Computed values

With transition-state theory on optB88-vdW//r²SCAN+rVV10, we obtain for Mo(CO)6 adsorbed on a full inhibitor layer of 1-octanethiol (bound by OctSH → C8H17S* + ½ H2; 5.6 per nm²), less one molecule per cell, on clean (100)-oriented TiN surface (1.78 nm² periodic slab model) (remark: not checked against measurements; its electronic state is in doubt; the reference layer relaxed to a lower form; with estimated vibrations) a base-10 logarithm of the rate constant for desorption of the intact molecule in s⁻¹ at 150 °C of 10.0, a base-10 logarithm of the rate constant for desorption of the intact molecule in s⁻¹ at 250 °C of 11.3 and a base-10 logarithm of the rate constant for desorption of the intact molecule in s⁻¹ at 350 °C of 12.1.
Calculations on the reaction O-[C3H9Si]* + HfCl4 → O-HfCl3* + [C3H9Si]Cl at a full inhibitor layer of (dimethylamino)trimethylsilane (bound by SiMe3(NMe2) → SiC3H9* + C2H6N*; 0.7 per nm²) on dried amorphous SiO<sub>2</sub> surface exposing strained Si sites (free OH density 1.4 nm⁻²) (1.45 nm² supercell, gas pressure 10 Pa) with transition-state theory on optB88-vdW//r²SCAN+rVV10 (remark: not checked against measurements; one patch of a glass that a learned potential made; the slab has a lower form; with estimated vibrations) yield a log10 of the site-normalised net rate (s⁻¹) at 150 °C, parallel reactions not considered of -15.6, a log10 of the site-normalised net rate (s⁻¹) at 250 °C, parallel reactions not considered of -12.9 and a log10 of the site-normalised net rate (s⁻¹) at 350 °C, parallel reactions not considered of -11.0.
Calculations on the reaction O-[C3H9Si]* + HfCl4 → O-HfCl3* + [C3H9Si]Cl at a full inhibitor layer of (dimethylamino)trimethylsilane (bound by SiMe3(NMe2) + H* → SiC3H9* + C2H7N; 3.1 per nm²) on hydroxylated m-HfO<sub>2</sub>(-111) (2.3 terminal OH/nm², 2.3 bridging OH/nm²) (1.31 nm² periodic slab model) with r²SCAN+rVV10 yield a reacting Si-Cl distance at the transition state of 3.45 Å, a reacting Hf-O distance at the transition state of 3.35 Å, a reacting Si-O distance at the transition state of 1.71 Å and a reacting Hf-Cl distance at the transition state of 2.32 Å.
Calculations on the reaction Si-H* + Ru(tmm)(CO)3 → Si-Ru(CO)3(tmm·H)* (Ru(tmm)(CO)3 = tricarbonyl(trimethylenemethane)ruthenium) at a full inhibitor layer of (dimethylamino)trimethylsilane (bound by SiMe3(NMe2) + H* → SiC3H9* + C2H7N; 3.4 per nm²), less one molecule per cell, on Si(100)(2×1) saturated with one OH/H pair per dimer (all OH on one side of the row) (1.18 nm² periodic slab model) with optB88-vdW//r²SCAN+rVV10 (remark: not checked against measurements) yield a reaction energy with the products still adsorbed, referenced to the separated reactants of 0.77 eV.
With transition-state theory on optB88-vdW//r²SCAN+rVV10, we obtain for the reaction Hf(OiPr)4 → Hf(OiPr)3* + OiPr* (Hf(OiPr)4 = tetraisopropoxohafnium) at a full inhibitor layer of acetic acid (bound by AcOH → C2H3O2* + ½ H2; 6.7 per nm²) on bare Cu(111) slab (1.48 nm² supercell, gas pressure 10 Pa) (remark: not checked against measurements; a higher saddle may lie on the way; a surface atom is drawn up, over an unknown barrier; from a constrained structure, not a true saddle; the inhibitors move aside, over an unknown barrier; with estimated vibrations) a log10 k<sub>fwd</sub> (k<sub>fwd</sub> in s⁻¹, adsorbed reactant) at 250 °C of -9.7.
Calculations on the initial uptake of tetrakis(tert-butoxo)hafnium with no inhibitor on bare Cu(111) vs. amorphous Al<sub>2</sub>O<sub>3</sub> at an F density of 7.2 nm⁻² (precursor supplied at 10 Pa) with transition-state theory on optB88-vdW//r²SCAN+rVV10 (no better than guessing on published processes) (remark: r2SCAN+rVV10 missed its lab check on sticking probabilities; first steps on ideal surfaces, not a film's selectivity; one patch of a glass that a learned potential made; the slab has a lower form; this approach missed its lab check on selectivity; uptake on fluorinated Al2O3 may be too high) yield a decadic logarithm of the precursor uptake rate on Cu(111) divided by that on fluorinated Al<sub>2</sub>O<sub>3</sub> at 150 °C of -0.5.
Calculations on bis(acetylacetonato)dicarbonylruthenium adsorbed on a full inhibitor layer of butanethiol (bound by BuSH → C4H9S* + ½ H2; 5.7 per nm²), less one molecule per cell, on bare Ru(0001) slab (1.57 nm² periodic slab model) with rev-vdW-DF2//r²SCAN+rVV10 (remark: not checked against measurements) yield an E<sub>ads</sub> of the molecule (negative = bound) of -0.67 eV.
Calculations on the reaction Ru(tmm)(CO)3 → Ru(tmm)(CO)2* + CO* (Ru(tmm)(CO)3 = tricarbonyl(trimethylenemethane)ruthenium) at a full inhibitor layer of butanethiol (bound by BuSH → C4H9S* + H*; 4.4 per nm²), less one molecule per cell, on clean NiSi(010) (Pnma setting, b the shortest axis) (1.13 nm² periodic slab model) with r²SCAN+rVV10 (remark: the reference layer relaxed to a lower form; the slab has a lower form) yield a reacting Ru-C distance at the transition state of 2.70 Å, a reacting Ru-Si distance at the transition state of 4.04 Å and a reacting C-Si distance at the transition state of 2.03 Å.
Calculations on the reaction C6H6N* + H* → aniline at a full inhibitor layer of aniline (bound by aniline + OH* → C6H6N* + H2O; 3.3 per nm²) on hydroxylated (0001) surface of hexagonal La<sub>2</sub>O<sub>3</sub> with 10.0 OH groups per nm² (1.20 nm² periodic slab model) with transition-state theory on r²SCAN+rVV10 (remark: this method missed its lab check on layers' densities and losses; other bonds change too; the slab has a lower form; the surface has many forms, and lower ones may exist) yield an Arrhenius activation energy for product desorption into the gas phase at 250 °C of 0.87 eV, a log10 A (s⁻¹) for desorption of the gaseous product at 250 °C of 18.0 and a 250 °C desorption rate constant of the gaseous product, as log10(k/s⁻¹) of 9.5.
With r²SCAN+rVV10, we obtain for the reaction Hf(OiPr)4 → C12H27HfO4* + H* (by C-H scission; Hf(OiPr)4 = tetraisopropoxohafnium) on bare Pt(111) slab (1.67 nm² periodic slab model) (remark: this method missed its lab check on barriers; its electronic state is in doubt) an E<sub>TS</sub> − E<sub>IS</sub>, with the adsorbed state as initial state (IS) of 0.44 eV and a ΔE<sub>TS</sub> (vs. separated reactants) of -2.60 eV.
Calculations on H2 adsorbed on hydroxylated monoclinic ZrO2(-111), with 4.5 bridging OH per nm², carrying the product of O-H* + Mo(MeCp)(CO)2(NO) → O-Mo(CO)2(NO)* + MeCpH (1.33 nm² supercell, gas pressure 10 Pa) with transition-state theory on rev-vdW-DF2//r²SCAN+rVV10 (remark: not checked against measurements; the reference surface relaxed to a lower form) yield a log10(θ) at adsorption-desorption equilibrium for the intact molecule, 250 °C, reactions ignored of -7.1.
With transition-state theory on rev-vdW-DF2//r²SCAN+rVV10, we obtain for the reaction C3H7O* → C3H6O + H* at a full inhibitor layer of isopropanol (bound by iPrOH → C3H7O* + ½ H2; 4.0 per nm²) on bare W(110) slab (1.48 nm² periodic slab model) (remark: r2SCAN+rVV10 missed its lab check on layers' densities and losses; with estimated vibrations) a log10 of the forward rate coefficient in s⁻¹ at 250 °C of 4.5.
With r²SCAN+rVV10, we obtain for H2 adsorbed on a full inhibitor layer of 1-octanethiol (bound by OctSH + OH* → C8H17S* + H2O; 4.5 per nm²) on amorphous Al<sub>2</sub>O<sub>3</sub> surface bearing 7.2 OH groups per nm² (1.11 nm² periodic slab model) (remark: one patch of a glass that a learned potential made; the slab has a lower form) a Δμ<sub>z</sub> of the cell on adsorption, with z along the outward normal and positive meaning positive end outward of -0.01 e Å, an adsorption-energy ZPE correction of 0.09 eV and an adsorption entropy from harmonic vibrational frequencies at 250 °C and 1 bar of -95 J/(mol K).
With transition-state theory on r²SCAN+rVV10 (no better than guessing on published processes), we obtain for the initial uptake of bis(cyclopentadienyl)ruthenium with no inhibitor on pristine TiC(100) against an amorphous SiO<sub>2</sub> surface carrying 4.1 OH groups per nm² (precursor supplied at 10 Pa) (remark: this method missed its lab check on sticking probabilities; first steps on ideal surfaces, not a film's selectivity; one patch of a glass that a learned potential made; the slab has a lower form; this approach missed its lab check on selectivity) a base-10 logarithm of the TiC(100)-to-SiO<sub>2</sub> uptake rate ratio at 150 °C of 11.5, a base-10 logarithm of the TiC(100)-to-SiO<sub>2</sub> uptake rate ratio at 250 °C of 8.5 and a base-10 logarithm of the TiC(100)-to-SiO<sub>2</sub> uptake rate ratio at 350 °C of 6.4.
Calculations on the reaction Ge-H* + MoF6 → Ge-MoF5* + HF on dimerized (100) face of Si<sub>0.5</sub>Ge<sub>0.5</sub> (2×1 reconstruction, every dimer atom singly H-terminated) (1.22 nm² periodic slab model) with optB88-vdW//r²SCAN+rVV10 (remark: not checked against measurements; one random arrangement of the alloy) yield a reaction energy with the products still adsorbed, referenced to the separated reactants of 0.01 eV, an energy of the separated products relative to the separated reactants of 0.16 eV and an energy cost of desorbing the volatile by-product of 0.14 eV.
Calculations on HfCl4 adsorbed on a full inhibitor layer of acetic acid (bound by AcOH → C2H3O2* + ½ H2; 5.2 per nm²), less one molecule per cell, on bare cubic TaN(100), distorted (1.54 nm² cell) with r²SCAN+rVV10 (remark: its electronic state is in doubt; the ideal slab's distortion is peculiar to this cell) yield a nearest-neighbour distance from the molecule's Cl to surface Ta of 2.56 Å, a nearest-neighbour distance from the molecule's Hf to surface N of 2.11 Å, a height of the precursor's Hf relative to the undisturbed layer's topmost non-H atom of -1.2 Å and a net molecular charge in the adsorbed state (Bader partitioning) of -0.15 e.